DFT results

Crystal	System	Functional	Remark	Molecular ΔE<sub>ads</sub> (negative for binding) [eV]
amorphous SiO<sub>2</sub> with 4.1×10¹⁴ OH/cm²	MoO2Cl2 adsorbed on a full inhibitor layer of ethanol (bound by EtOH + OH* → C2H5O* + H2O; 3.4 per nm²), less one molecule per cell,, in-plane cell area 1.45 nm²	rev-vdW-DF2//r²SCAN+rVV10	not checked against measurements; one patch of a glass that a learned potential made; the slab has a lower form	-0.55